1. clean tungsten (110) surface, reaction [C4H3N]H* + HfCp(NMe2)3 → [C4H3N]Hf(C5H5)(NMe2)2* + HNMe2 (HfCp(NMe2)3 = (cyclopentadienyl)tris(dimethylamido)hafnium) at a full inhibitor layer of pyrrole (bound by pyrrole → C4H4N* + ½ H2; 4.7 per nm²), less one molecule per cell,, in-plane cell area 1.48 nm², pressure of the gas 10 Pa: transition-state theory on r2SCAN+rVV10 (remark: not checked against measurements; from a constrained structure, not a true saddle; with estimated vibrations) log10 of the net rate per site in s⁻¹ at 150 °C, for this reaction in the absence of competing ones -1.1, log10 of the net rate per site in s⁻¹ at 250 °C, for this reaction in the absence of competing ones -2.3, log10 of the net rate per site in s⁻¹ at 350 °C, for this reaction in the absence of competing ones -3.0
2. c-boron monoarsenide, Mg atom occupying a B lattice site (MgB), charge state -1, free-carrier scattering neglected, defect concentration 1 × 10²⁰ cm⁻³: HSE06 (partly with r2SCAN force constants) + T-matrix and Boltzmann transport (remark: the same calculation in r2SCAN missed its lab check on dopants that give free carriers) lattice thermal conductivity (LTC) at T = 200 K 182 W/mK, lattice thermal conductivity (LTC) at T = 400 K 113 W/mK, lattice thermal conductivity (LTC) at T = 600 K 90.8 W/mK
3. O interstitial near the interfaces of HfO2 on SiO2 on Si(001), 3.5 Å into the Si from interface 1, the upper (001) face of Si against SiO2, bonded to 2 Si at charge 0: HISS (remark: one site in one model; shallow levels aren't counted) q for all E_F within the Si band gap 0.00 e
4. gaseous GeH2(CO): PBE0-D3(BJ) molecular dipole moment 0.61 D, HOMO level -6.95 eV, calculated ε_LUMO − ε_HOMO 5.29 eV, ZPVE 54.1 kJ mol⁻¹, absolute entropy at 298 K (standard state) 288 J/(mol K), ω of the strongest IR band (harmonic) 2171 cm^-1
5. gas-phase reaction Al(hfac)3 + H2O → Al(OH)(hfac)2 + Hhfac, hfac: hexafluoroacetylacetonato: ωB97M-V//PBE0-D3(BJ) (remark: not checked against measurements) ΔH(298 K) of reaction 109.0 kJ mol⁻¹, Gibbs free energy of reaction at 298 K and 1 bar 86 kJ mol⁻¹, Gibbs free energy of reaction at 500 K and 1 bar 69 kJ mol⁻¹, Gibbs free energy of reaction at 700 K and 1 bar 51 kJ mol⁻¹
6. the gas-phase dissociative ionization e⁻ + CClI2 → CI2 + Cl⁺ + 2 e⁻: B2GP-PLYP-D3(BJ)//ωB97X-D3(BJ) (remark: not checked against measurements) thermochemical reaction threshold ΔE(0 K) 16.00 eV
7. bare Si(001)-2×1 surface with one Sb atom buried just below the reaction site, reaction PH3(g) → PH2* + H* (dissociative adsorption) at the two atoms of one dimer (bare Si and bare Si), 2.36 nm² surface cell: transition-state theory on r2SCAN+rVV10 (remark: this method missed its lab check on barriers) log10 of the rate in s⁻¹ per unoccupied site for gas-phase reactant at 1 Torr crossing the barrier at 800 °C 4.6, log10 of the rate in s⁻¹ per unoccupied site for gas-phase reactant at 1 Torr crossing the barrier at 1000 °C 4.3, log₁₀ of the first-order rate constant for reaction from the adsorbed state, in s⁻¹, at 400 °C 7.4, log₁₀ of the first-order rate constant for reaction from the adsorbed state, in s⁻¹, at 600 °C 8.6, log₁₀ of the first-order rate constant for reaction from the adsorbed state, in s⁻¹, at 800 °C 9.3, log₁₀ of the first-order rate constant for reaction from the adsorbed state, in s⁻¹, at 1000 °C 9.8
8. aluminium nitride, La atom occupying an Al lattice site (LaAl), neutral charge state: r2SCAN meta-GGA minimum principal value of the onsite force-constant tensor Φ_ii of the lanthanum atom 20.1 eV/Å², La self-force constant in the principal direction of intermediate stiffness 20.1 eV/Å², on-site spring constant k_max of lanthanum in the direction of greatest stiffness 20.2 eV/Å²
9. In-Ga-Zn oxide (amorphous, 1:4:1 metal atomic ratio), O atom (bonded to 1 In and 2 Ga; 3.78 Å from the defect) at an O vacancy (charge 0; the missing O was bonded to 1 In and 2 Ga; nearest metals Ga at 1.6 Å, Ga at 1.7 Å, In at 2.0 Å, Ga at 3.0 Å and Ga at 3.3 Å): HSE06 on r2SCAN geometries (remark: such values missed their lab check; a learned potential made the glass) ¹⁷O quadrupolar coupling constant C_Q 5.54 MHz
10. Σ13 (111) twist grain boundary in fcc Ir: r2SCAN meta-GGA radius of the largest empty sphere, measured to the nearest atom center 2.00 Å
11. substitutional F at the O site in a-InGaZnO with In:Ga:Zn = 3:1:1, net charge +1, threefold-coordinated fluoride, F–In distances 2.19, 2.24, 2.39 Å: r2SCAN meta-GGA (remark: a learned potential made the glass) highest harmonic LVM wavenumber of the defect in a rigid host 373 cm^-1, Bader charge on that F atom -0.80 e
12. metallic rhodium (Fm-3m), stretched along [111] with all other stress components relaxed to a constant 8 GPa hydrostatic pressure, stress and strain in excess of their hydrostatic values: r2SCAN meta-GGA (remark: run without spin, though a magnetic state lies lower at the highest stress) transverse strain along [1-10] at 1% tensile strain -0.2 %, transverse strain along [1-10] at 2.5% tensile strain -0.5 %, transverse strain along [1-10] at 5% tensile strain -0.9 %, transverse strain along [1-10] at 7.5% tensile strain -1.3 %
13. bare cubic TaN(100), distorted, F atom (bonded to Ta of the surface; one of 4 alike) of reacted SF6 (split into F2S (on Ta) and 4 × F (on Ta)), coverage 0.65 per nm²: r2SCAN ΔSCF on r2SCAN+rVV10 geometries (remark: its lab check passed, but had no case like this; the thin slab distorts; the surface is metastable, as it has a lower form; the slab is probably too thin, so it may be 0.4 eV off; other products may be lower) binding energy of the F 1s photoemission line (zero at the Fermi level, calibrated using one measured line) 684.21 eV
14. rock salt AlN with Mg on 4.17% of the cation sites and Zr on 4.17% of the cation sites, stress-free, one quasi-random Al44Mg2Zr2N48 cell: DFT (PBEsol) (remark: the same calculation in r2SCAN+rVV10 missed its lab check) total energy relative to the wurtzite structure 181.5 meV per formula unit
15. InGaZnO4 (amorphous), O atom (of a hydroxyl; neighbours Ga at 2.01 Å (which has 5 O), Zn at 2.01 Å (4 O), Zn at 2.10 Å (5 O); H at 0.971 Å; 0.97 Å from the defect) at interstitial H (charge +1; as a hydroxyl; nearest metals Ga at 2.4 Å, Zn at 2.4 Å, Zn at 2.5 Å, Zn at 2.8 Å and Ga at 2.9 Å): LAK ΔSCF on r2SCAN geometries (remark: a learned potential made the glass; without the cell's charged background, about 0.2 eV higher per unit of positive charge) O 1s BE shift vs. mean O BE of the defect-free film 1.62 eV
16. gaseous Sc(vinyl)Cl2: PBE0-D3(BJ) molecular dipole moment 3.32 D, HOMO level -8.19 eV, calculated ε_LUMO − ε_HOMO 5.81 eV, ZPVE 111.9 kJ mol⁻¹, absolute entropy at 298 K (standard state) 371 J/(mol K), ω of the strongest IR band (harmonic) 470 cm^-1
17. h-BN (P63/mmc), interstitial W, in the growth that favours it most, with chemical potentials relative to the elements of 0 eV for W: r2SCAN+rVV10 with HSE06 band edges (remark: a lower state may be missing; an unsure finite-size correction; not checked against measurements) formation energy E_f of the defect with charge +3 for a Fermi level at the top of the valence band 2.51 eV, formation energy E_f of the defect with charge +2 for a Fermi level at the top of the valence band 2.57 eV
18. zirconium trialuminide (Pm-3m), N at an interstitial site (N_{i}): LAK + defect scattering theory (remark: not checked against measurements) dilute-limit defect resistivity per at.% 9.52 μΩ cm per at.%
19. Si-O bond breaking on silicon (modeled by the cluster Si(SiH3)3-OH) by an aqueous H3PO4 etchant, 3 additional explicit water molecules, 1 M etchant, direct pathway without adduct formation: LC-ωPBE-D3(BJ)/SMD//B3LYP-D4 (remark: this method missed its lab check) Gibbs free energy of the reactant complex relative to the separated reactants at 25 °C 18.8 kJ mol⁻¹, Gibbs energy of the transition state relative to the separated reactants (Si-O forms, Si-O breaks and H transfer, 25 °C) 53.8 kJ/mol, Gibbs free energy change from the separated reactants to the product complex at 25 °C 3.1 kJ mol⁻¹
20. amorphous In-Ga-Zn oxide (In:Ga:Zn = 4:2:3), In atom (bonded to 6 O; 3.75 Å from the defect) at interstitial H (charge -1; as H on metal; nearest metals Zn at 1.6 Å, In at 1.9 Å, In at 2.4 Å, In at 3.1 Å and In at 3.2 Å): LAK on r2SCAN geometries (remark: such values missed their lab check, which had only other elements; a learned potential made the glass; usually not the lowest form at this charge; includes a lasting rearrangement of the glass) C_Q(¹¹⁵In) -187 MHz
21. CuAu-I GaAlAs2, Mo at an interstitial site (Mo_{i}), chemically ordered alloy: r2SCAN meta-GGA QTAIM charge of the Mo atom with the defect in the +2 charge state 0.47 e, QTAIM charge of the Mo atom with the defect in the +1 charge state 0.25 e, QTAIM charge of the Mo atom with the defect in the 0 charge state 0.06 e
22. cleavage of H from the cyclic adsorbate cyclo[C(CH(CH3)2)CH2CH2CH(CH3)CHCH]*, leaving cyclo[C(CH(CH3)2)CH2CH2C(CH3)CHCH]* and H*, on Ru(10-15): RPBE//rev-vdW-DF2 E_TS − E_IS, with the adsorbed reactant as initial state 0.32 eV
23. β-Si3N4(0001) with 6.0 NH2/nm² and 6.0 NH/nm², band of the free N-H stretch of hydrogen-bonded NH2 bonded to Hf and Si (one mode per cell) at the reacting site after the step N-HfCl3* + NH3 → N-HfCl2(NH2)* + HCl (earlier: HfCl4 binds at N-H and loses Cl as HCl), cell area 1.5 nm²: rev-vdW-DF2 (remark: not checked against measurements; the product may have lower forms) surface-normal component of the infrared intensity per cell 10 km/mol
24. gas-phase dissociation GeMe3(SiCl3) → GeMe3 + SiCl3: B2GP-PLYP-D3(BJ)//ωB97X-D3(BJ) (remark: not checked against measurements) BDE at 0 K 3.40 eV